MgGe2Br6 (Pa-3) by r²SCAN, quasi-harmonic to first order → r2SCAN Grüneisen parameter γ at room temperature 0.81, (∂P/∂T)_V at room temperature (r2SCAN) 0.95 MPa/K
B<sub>12</sub>O<sub>15</sub>N<sub>2</sub> (R32) by r²SCAN, quasi-harmonic to first order → r2SCAN Grüneisen parameter γ at room temperature 0.27, (∂P/∂T)_V at room temperature (r2SCAN) 0.39 MPa/K